Simulation summary

Compound & Space group & Method & Magnetic moment [μ_B/atom] \\
\hline
trigonal KLiSO$_4$ & - & r2SCAN & 0.00 \\
LiCuZn & Imma & PBEsol & 0.00 \\